Simulation summary

## 2H-WS$_2$:Cl (P63/mmc, [Cl] = 7.7×10²⁰ cm⁻³, 2.08% of S sites), bulk layered crystal, periodic array of neutral dopants, at the undoped r2SCAN+rVV10 lattice, site symmetry 3m, no spin-orbit coupling
LAK on r²SCAN+rVV10 geometries results
remark: not checked against measurements; another form is close in energy, and other methods may prefer it; its carriers are neither clearly free nor bound
share of the conduction band edge on Cl: 1.5 %
spin splitting of the conduction band edge (minority minus majority): 0.052 eV